At the G0W0@r2SCAN level, B4H2O7 in P2_1 shows a calculated direct bandgap E_g,dir (G0W0 with SOC) of 10.77 eV and a calculated difference between the direct and fundamental band gaps (G0W0+SOC) of 0.09 eV.
At the G0W0@r2SCAN (with r2SCAN's spin-orbit coupling added) level, K3SbS4 (potassium thioantimonate) in I-43m shows a calculated direct bandgap E_g,dir (G0W0 with SOC) of 4.48 eV and a calculated difference between the direct and fundamental band gaps (G0W0+SOC) of 0.21 eV.
According to G0W0@r2SCAN (with r2SCAN's spin-orbit coupling added), ordered Cs0.5Li1.5HgS2 in P3m1 has a calculated direct bandgap E_g,dir (G0W0 with SOC) of 2.07 eV and a calculated difference between the direct and fundamental band gaps (G0W0+SOC) of 0.00 eV.
According to G0W0@r2SCAN, Na3AlH6 in P21/c has a calculated direct bandgap E_g,dir (G0W0 with SOC) of 5.75 eV and a calculated difference between the direct and fundamental band gaps (G0W0+SOC) of 0.00 eV.
At the G0W0@r2SCAN (with r2SCAN's spin-orbit coupling added) level, Br7Ir3Te in Cm shows a calculated direct bandgap E_g,dir (G0W0 with SOC) of 2.06 eV and a calculated difference between the direct and fundamental band gaps (G0W0+SOC) of 0.01 eV.
At the G0W0@r2SCAN (with r2SCAN's spin-orbit coupling added) level, AsBaFZn in P4/nmm shows a calculated direct bandgap E_g,dir (G0W0 with SOC) of 1.22 eV and a calculated difference between the direct and fundamental band gaps (G0W0+SOC) of 0.00 eV.
According to G0W0@r2SCAN (with r2SCAN's spin-orbit coupling added), PbF2 (lead fluoride) in P6_3/mmc has a calculated direct bandgap E_g,dir (G0W0 with SOC) of 6.21 eV and a calculated difference between the direct and fundamental band gaps (G0W0+SOC) of 0.25 eV.
According to G0W0@r2SCAN (with r2SCAN's spin-orbit coupling added), BaF8Te in I-4 has a calculated direct bandgap E_g,dir (G0W0 with SOC) of 7.66 eV and a calculated difference between the direct and fundamental band gaps (G0W0+SOC) of 0.00 eV.
According to G0W0@r2SCAN, K3P (potassium phosphide) in P6_3/mmc has a calculated direct bandgap E_g,dir (G0W0 with SOC) of 1.10 eV and a calculated difference between the direct and fundamental band gaps (G0W0+SOC) of 0.05 eV.
According to G0W0@r2SCAN (with r2SCAN's spin-orbit coupling added), KAuF4 (potassium tetrafluoroaurate) in Pm-3m has a calculated direct bandgap E_g,dir (G0W0 with SOC) of 7.60 eV and a calculated difference between the direct and fundamental band gaps (G0W0+SOC) of 0.00 eV.
According to G0W0@r2SCAN (with r2SCAN's spin-orbit coupling added), calcium mercury oxide (CaHgO2) in R-3m has a calculated direct bandgap E_g,dir (G0W0 with SOC) of 4.79 eV and a calculated difference between the direct and fundamental band gaps (G0W0+SOC) of 0.48 eV.
At the G0W0@r2SCAN (with r2SCAN's spin-orbit coupling added) level, BiIMgO2 in P4mm shows a calculated direct bandgap E_g,dir (G0W0 with SOC) of 3.32 eV and a calculated difference between the direct and fundamental band gaps (G0W0+SOC) of 0.22 eV.
At the G0W0@r2SCAN (with r2SCAN's spin-orbit coupling added) level, BiCdO2I in P21/m shows a calculated direct bandgap E_g,dir (G0W0 with SOC) of 3.46 eV and a calculated difference between the direct and fundamental band gaps (G0W0+SOC) of 0.19 eV.
According to G0W0@r2SCAN (with r2SCAN's spin-orbit coupling added), SrSO4·2H2O in C2/c has a calculated direct bandgap E_g,dir (G0W0 with SOC) of 9.44 eV and a calculated difference between the direct and fundamental band gaps (G0W0+SOC) of 0.00 eV.
At the G0W0@r2SCAN (with r2SCAN's spin-orbit coupling added) level, thallium lead bismuth fluoride (TlPbBiF6) in P3 shows a calculated direct bandgap E_g,dir (G0W0 with SOC) of 5.91 eV and a calculated difference between the direct and fundamental band gaps (G0W0+SOC) of 0.00 eV.
According to G0W0@r2SCAN (with r2SCAN's spin-orbit coupling added), strontium lead fluoride (Sr2PbF6) in P-3m1 has a calculated direct bandgap E_g,dir (G0W0 with SOC) of 7.69 eV and a calculated difference between the direct and fundamental band gaps (G0W0+SOC) of 0.36 eV.
According to G0W0@r2SCAN (with r2SCAN's spin-orbit coupling added), antifluorite sodium polonide has a calculated direct bandgap E_g,dir (G0W0 with SOC) of 2.25 eV and a calculated difference between the direct and fundamental band gaps (G0W0+SOC) of 0.00 eV.
According to G0W0@r2SCAN (with r2SCAN's spin-orbit coupling added), PbIBr in Pnma has a calculated direct bandgap E_g,dir (G0W0 with SOC) of 3.30 eV and a calculated difference between the direct and fundamental band gaps (G0W0+SOC) of 0.13 eV.
At the G0W0@r2SCAN (with r2SCAN's spin-orbit coupling added) level, ordered ZnTe0.2Se0.8 in I-4m2 shows a calculated direct bandgap E_g,dir (G0W0 with SOC) of 2.15 eV and a calculated difference between the direct and fundamental band gaps (G0W0+SOC) of 0.00 eV.
At the G0W0@r2SCAN (with r2SCAN's spin-orbit coupling added) level, Ba2Bi2O2Se3 in C2/m shows a calculated direct bandgap E_g,dir (G0W0 with SOC) of 1.76 eV and a calculated difference between the direct and fundamental band gaps (G0W0+SOC) of 0.00 eV.
According to G0W0@r2SCAN, Be3P4O13 in P1 has a calculated direct bandgap E_g,dir (G0W0 with SOC) of 9.89 eV and a calculated difference between the direct and fundamental band gaps (G0W0+SOC) of 0.00 eV.
According to G0W0@r2SCAN (with r2SCAN's spin-orbit coupling added), rubidium scandium chloride (Rb2ScCl5) in P4/mmm has a calculated direct bandgap E_g,dir (G0W0 with SOC) of 6.86 eV and a calculated difference between the direct and fundamental band gaps (G0W0+SOC) of 0.06 eV.
According to G0W0@r2SCAN (with r2SCAN's spin-orbit coupling added), S5Se4 in C2 has a calculated direct bandgap E_g,dir (G0W0 with SOC) of 2.78 eV and a calculated difference between the direct and fundamental band gaps (G0W0+SOC) of 0.17 eV.
At the G0W0@r2SCAN (with r2SCAN's spin-orbit coupling added) level, Ba2B5O9Cl in Cc shows a calculated direct bandgap E_g,dir (G0W0 with SOC) of 7.94 eV and a calculated difference between the direct and fundamental band gaps (G0W0+SOC) of 0.10 eV.
According to G0W0@r2SCAN (with r2SCAN's spin-orbit coupling added), cesium lithium aluminum iodide (Cs2LiAlI6) in Fm-3m has a calculated direct bandgap E_g,dir (G0W0 with SOC) of 2.72 eV and a calculated difference between the direct and fundamental band gaps (G0W0+SOC) of 0.00 eV.
According to G0W0@r2SCAN (with r2SCAN's spin-orbit coupling added), barium mercury oxide (BaHgO2) in P-31m has a calculated direct bandgap E_g,dir (G0W0 with SOC) of 3.75 eV and a calculated difference between the direct and fundamental band gaps (G0W0+SOC) of 0.00 eV.
According to G0W0@r2SCAN (with r2SCAN's spin-orbit coupling added), CsAg3S2 in P-3m1 has a calculated direct bandgap E_g,dir (G0W0 with SOC) of 3.55 eV and a calculated difference between the direct and fundamental band gaps (G0W0+SOC) of 0.39 eV.
According to G0W0@r2SCAN (with r2SCAN's spin-orbit coupling added), cesium lithium mercury sulfide (CsLiHg2S3) in R3m has a calculated direct bandgap E_g,dir (G0W0 with SOC) of 1.57 eV and a calculated difference between the direct and fundamental band gaps (G0W0+SOC) of 0.00 eV.
At the G0W0@r2SCAN (with r2SCAN's spin-orbit coupling added) level, BiCdO2Br in Cmcm shows a calculated direct bandgap E_g,dir (G0W0 with SOC) of 3.12 eV and a calculated difference between the direct and fundamental band gaps (G0W0+SOC) of 0.00 eV.
According to G0W0@r2SCAN (with r2SCAN's spin-orbit coupling added), Br6TeTl2 in Fm-3m has a calculated direct bandgap E_g,dir (G0W0 with SOC) of 3.21 eV and a calculated difference between the direct and fundamental band gaps (G0W0+SOC) of 0.31 eV.
According to G0W0@r2SCAN, potassium sodium aluminum hydride (K3NaAlH6) in P-3m1 has a calculated direct bandgap E_g,dir (G0W0 with SOC) of 0.70 eV.
According to G0W0@r2SCAN (with r2SCAN's spin-orbit coupling added), SnBr2 (tin(II) bromide) in Pnma has a calculated direct bandgap E_g,dir (G0W0 with SOC) of 4.10 eV and a calculated difference between the direct and fundamental band gaps (G0W0+SOC) of 0.09 eV.